Computed values

BaRuAsF in P4/nmm
functional: r2SCAN
lattice parameter a: 4.201 Å
c: 9.312 Å
ρ: 6.715 g/cc
mean nearest-neighbour distance: 2.530 Å
average distance between As and its 4 nearest neighbours: 2.437 Å

Pd3AuSb8 in R-3, Bi-for-Sb substitution (next to 1 Au, 2 Pd and 1 Sb), 1 in 16
functional: r2SCAN
lattice parameter a: 9.311 Å
c: 11.44 Å
average distance from the impurity site to the 4 nearest atoms: 2.820 Å
volume change per atom: 0.745 %